First-principles data

| crystal | symmetry | system | theory | remark | result |
|---|---|---|---|---|---|
| InGaZnO4 | P2/m | W(In)–Zn(Ga) pair, cations ordered, In site, first shell of 6 O with mean distance 2.19 Å, m_tot = 1 μB at q = +1 and 2 μB at q = 0, metastable (not lowest-energy) state at q = +1 | HISS | - | ΔQ in the one-dimensional configuration coordinate diagram (+1/0) 2.01 amu^½ Å; largest atomic displacement between the +1 and 0 charge states 0.14 Å |
| bixbyite In2O3 | Ia-3 | N on O's site next to interstitial H, net spin 1 μB at charge +3 and 0 μB at charge +2, in a metastable form at charge +3 | DFT-HSE06 | it has rearranged away from the named sites; one charge is never the lowest (negative U); the pair isn't bound at some charges | ΔQ in the one-dimensional configuration coordinate diagram (+3/+2) 4.33 amu^½ Å; largest atomic displacement between the +3 and +2 charge states 0.71 Å |